Crystal	Symmetry	Functional	Computed band-gap energy [eV]
ordered CuIn0.5Ga0.5SeTe	C2, no. 5	B3PW91	1.2